DFT results

r2SCAN+rVV10 gives BrIPb in P2₁/m ((100)-plane biaxial strain: +2%) a lowest optical phonon at the zone centre (negative if imaginary) of 11.00 cm⁻¹.